DFT results

Within r2SCAN on r2SCAN+rVV10 geometries, the reaction Si-N + H2 → Si-H + H-N of one molecule with one Si-N bond in amorphous SiBCN with 8% H (modelled as Si28B24N54C8H10) (at one 1.9 Å bond picked for a low product, with the attacked Si bonded to 3 N and 1 C, and the leaving N to 1 B and 2 Si at angles of 103° and 154° to the bond) (remark: not checked against measurements; the glass is a bond-switching model; other bonds change too; this glass's gap and easiest reactions may be those of defects) is found to have an energy of the molecule beside the bond before it reacts (relative to the free gas and the empty glass) of 1.66 eV.
Within rev-vdW-DF2 on r2SCAN+rVV10 geometries, the reaction B-O + HF → B-F + H-O of one molecule with one B-O bond in borophosphosilicate glass with three B and two P to 14 Si (modelled as Si28B6P4O75) (at one 1.35 Å bond picked as typical, with the attacked B bonded to 3 O, and the leaving O to 1 B and 1 Si at an angle of 142° to the bond) (remark: not checked against measurements; the glass is a bond-switching model) is found to have an energy of the molecule beside the bond before it reacts (relative to the free gas and the empty glass) of -0.40 eV.